With B3LYP, we obtain for the Vac(B)× defect in AlBP2 (P-4m2, #115) (32 atoms/cell) (remark: doubtful: the run may have ended in a false, metastable or unconverged electronic or spin state) a calculated widest gap near the Fermi level of 1.369 eV, a calculated gap between filled and empty levels of 0.000 eV, a net spin moment of the cell of 0.000 μB and a largest spin moment on one atom of 0.000 μB.
With r2SCAN+rVV10, we obtain for a sheet of HgPSe3 (C2/c) (1 layer) an electron affinity of 4.23 eV.